First-principles data

Compound	Case	Method	Remark	Result
methylated a-SiO2 representing SiOCH, with surface densities of 2.8 nm⁻² for Si-CH3 and 1.4 nm⁻² for OH	reaction O-H* + SiH3(NiPr2) → O-SiH2(NiPr2)* + H2 (SiH3(NiPr2) = (diisopropylamino)silane), 10 Pa gas pressure, 1.45 nm² cell	transition-state theory on HSE06-D3(BJ)//r2SCAN+rVV10	r2SCAN+rVV10 missed its lab check on sticking probabilities; one patch of a glass that a learned potential made; the slab may have a lower form; with estimated vibrations	log10 of the net rate per site in s⁻¹ at 150 °C, ignoring competing reactions -12.2; log10 of the net rate per site in s⁻¹ at 250 °C, ignoring competing reactions -10.5; log10 of the net rate per site in s⁻¹ at 350 °C, ignoring competing reactions -9.2; log10 of the net rate per site in s⁻¹ at 450 °C, ignoring competing reactions -8.3
amorphous Si3N4 surface with 4.3 NH2 nm⁻² and 4.3 NH nm⁻²	reaction N-H* + Hf(NMe2)4 → N-Hf(NMe2)3* + HNMe2 (Hf(NMe2)4 = tetrakis(dimethylamido)hafnium) at a full inhibitor layer of acetylacetone (enol) (bound by Hacac + NH2* → C5H7O2* + NH3; 3.4 per nm²), less one molecule per cell,, 10 Pa gas pressure, 1.16 nm² cell	transition-state theory on HSE06-D3(BJ)//r2SCAN+rVV10	not checked against measurements; its edge-sharing tetrahedra may be unusually reactive; one patch of a glass that a learned potential made; the slab has a lower form; with estimated vibrations	log10 of the net rate per site in s⁻¹ at 150 °C, ignoring competing reactions -23.1; log10 of the net rate per site in s⁻¹ at 250 °C, ignoring competing reactions -20.0; log10 of the net rate per site in s⁻¹ at 350 °C, ignoring competing reactions -17.8